Computed values

Formula; Method; Minimum distance across the interface d_min [Å]; Interfacial dipole [eV]
film of fcc Ag(100) on spinel MgIn2S4(100); r2SCAN+rVV10; 2.45; -0.870
film of fcc Au(111) on orthorhombic SrZnO2(001); r2SCAN+rVV10; 2.33; 1.09